Computed values

diamond cubic Si in Fd-3m, O on Si's site, charge 0, C2v symmetry by RPBE at r²SCAN's lattice => mean distance from O to 2 Si neighbours (for the defect's O, 64-site cell, one k-point) 1.719 Å